Calculated properties

Q: What does HSE06 give for hexagonal AlPdZr in P6_3/mmc?
A: The calculated band gap is 0.00 eV.

Task: estimate the BEEF-vdW result for Pb3Si3Ge2 in Pmm2.
Answer: calculated band gap 0.00 eV